DFT results

LDA on r2SCAN+rVV10 geometries predicts that an unsupported (100) nanosheet comprising 6 cationic layers of orthorhombic Pca21-Hf$_{0.5}$Zr$_{0.5}$O$_{2}$ (polar c axis, layer-by-layer Hf/Zr ordering, no adsorbates) (remark: not checked against measurements; it may have no barrier to the lower form; only metastable) has an E$_{surf}$ (mean of both faces) of 1.82 J m⁻², an energy with respect to the bulk monoclinic (P21/c) phase of 526.6 meV per cation and an electron potential energy in vacuum outside the positive polar surface minus that outside the negative one of -0.18 eV.